Computed values

(100)-oriented CsTlCu$_2$Cl$_4$ surface in I222, 11.1 Å thick
functional: r²SCAN+D3(BJ)-ATM
remark: doubtful: it includes the strain energy of another functional's geometry
surface energy per unit area: 0.16 J/m²

(110)-oriented Ta$_2$NbRu surface in Fm$\bar{3}$m, 6.8 Å thick
functional: r²SCAN
electronic density of states near the Fermi level (within about 0.2 eV): 0.994 states/eV per atom